uncovered Mo(110) compared with a SiOCH surrogate, methylated amorphous SiO<sub>2</sub> carrying 2.8 Si-bound CH<sub>3</sub> and 1.4 OH per nm², initial uptake of MoCl5 after the inhibitor bis(dimethylamino)dimethylsilane (100 Pa; a layer with a one-molecule gap in each cell wherever it stays, which leaves SiOCH with none), under 10 Pa of precursor
functional: transition-state theory on rev-vdW-DF2//r²SCAN+rVV10 (no better than guessing on published processes)
remark: this method missed its lab check on sticking probabilities; first steps on ideal surfaces, not a film's selectivity; one patch of a glass that a learned potential made; the slab may have a lower form; this approach missed its lab check on selectivity; uptake on Mo(110) is rough
log10 of the uptake rate on Mo(110) over that on SiOCH (250 °C): 4.2
log10 of the uptake rate on Mo(110) over that on SiOCH (400 °C): 4.3
log10 of the uptake rate on Mo(110) over that on SiOCH (550 °C): 4.4